Computed values

Task: estimate the linear response in r2SCAN result for Pd3BH (R3c).
Answer: electron-phonon coupling constant 0.44

Task: estimate the linear response in r2SCAN result for Zr6TaN8 (Fm-3m).
Answer: electron-phonon coupling constant 0.72